orthorhombic Y₂Ni₂Ga (space group #71), under biaxial strain of +1.5% in the (001) plane; r2SCAN meta-GGA; density of states within about 0.2 eV of the Fermi level 0.622 states/eV per atom; energy relative to the unstrained cell 3.824 meV/atom; mean in-plane stress, positive in tension 2.210 GPa
1T-titanium diselenide (space group #164), uniaxial [11̄00] strain of -1.2%; vdW-DF3-opt1; density of states within about 0.2 eV of the Fermi level 0.330 states/eV per atom; mean Fermi velocity 4.012 10⁵ m/s; energy relative to the unstrained cell 1.079 meV/atom; uniaxial stress, positive in tension -1.264 GPa